First-principles data

RuMo2Si6 (space group P-3m1), on the lattice of RuCo2Si6 | rSCAN | density of states within about 0.2 eV of the Fermi energy: 0.589 states/eV per atom